| Crystal | Space group | System | Method | Remark | Density of states within about 0.2 eV of the Fermi energy [states/eV per atom] |
|---|---|---|---|---|---|
| tetragonal Ge3Pb | No. 115 | on the lattice of SnGe3 | WC | doubtful | 0.096 |